First-principles data

Nb5WOs2(10-12) [#152] was studied in r2SCAN, where its work function equals 3.9 eV.